With MS-B86bl, we obtain for the Ti₅Sb₃ (101) surface (space group I4/mcm) (12.0 Å slab) a density of states within about 0.2 eV of the Fermi energy of 0.922 states/eV per atom. Calculations on a (001)-oriented film of Mg₂Sc₂Zr (slab thickness of about 11 Å, surface indexed in the ordered cell) with r2SCAN meta-GGA yield a workfunction of 3.03 eV. With TM, we obtain for a neutral Al vacancy in Hf2AlSi2 (space group Immm) (30-atom cell) a density of states within about 0.4 eV of the Fermi energy of 0.351 states/eV per atom. With r2SCAN+D3(BJ), we obtain for the (010) surface of HfZr2TiN4 (space group C2/m) (4.7 Å film) a workfunction of 3.16 eV. With HSE03, we obtain for the HfZr₄CN₄ (010) surface (space group Imm2) (6.8 Å slab) a workfunction of 2.30 eV. Calculations on La at the Ca position in CaRhF₆ (space group R-3) (on 1 of 4 sublattice sites) with r2SCAN meta-GGA yield an a-axis length of 5.242 angstrom, a mean dopant-site bond length (CN = 6) of 2.346 angstrom and an atomic volume change ΔΩ/Ω0 of 1.277 %. With DFT-LDA, we obtain for SrMgO₂ (space group P3₁21) a formation energy of -2.95 eV atom⁻¹. With HSE06 hybrid DFT, we obtain for a neutral S vacancy (6-fold site) in a sheet of Sb2STe2 (40-atom cell) (remark: doubtful: the cells may differ in a second way, such as a distortion that only some of them made, so their differences needn't come from the stated change) an electron affinity χ of 4.31 eV. Calculations on GaAlSbAs (space group P1) with r2SCAN0 (remark: doubtful) yield a median energy of optical transitions of 5.149 eV. Calculations on K2SBr5Cl (space group I4mm) with MS0 yield a cell volume per atom of 30.5 Å3/atom. With GGA-PBEsol, we obtain for neutral antisite Sb on the As sublattice in In₃As₂Sb (space group P-3m1) (24-site supercell) a density of states within about 0.4 eV of the Fermi energy of 0.484 states/eV per atom. With GGA-PBEsol, we obtain for Sb₂CuCS₂ (space group Cm) an a-axis length of 6.234 angstrom, a b-axis length of 3.603 angstrom, a lattice parameter c of 9.782 angstrom, a crystallographic density Dx of 5.792 g cm⁻³, an average nearest-neighbor distance ⟨dNN⟩ of 2.340 angstrom and a mean Cu–neighbor distance (4 nearest neighbors) of 2.236 angstrom. With r2SCAN meta-GGA, we obtain for neutral antisite Fe on the Ti sublattice in TiFeNiAl (space group F-43m) (32-site supercell) a density of states within about 0.4 eV of the Fermi energy of 0.453 states/eV per atom, a spin polarisation near the Fermi level of 40.29 %, a total spin moment ms of the cell of 12 μB and a maximum spin magnetic moment on a single atom of 2.931 μB. Calculations on the V₂Rh₃ (001) surface (space group Immm) (20.6 Å slab) with HSEsol yield a calculated Eg of 0.00 eV. With revTPSS, we obtain for Si at the Ga position in Co₂Ga₂Sn (space group P-3m1) (doped with 25% silicon) a density of states within about 0.4 eV of the Fermi energy of 0.589 states/eV per atom. With r2SCAN meta-GGA, we obtain for VFe₃ (space group Fmmm) (remark: doubtful) a crystallographic density Dx of 7.445 g cm⁻³, an average nearest-neighbor distance ⟨dNN⟩ of 2.440 angstrom and a mean Fe–neighbor distance (12 nearest neighbors) of 2.597 angstrom.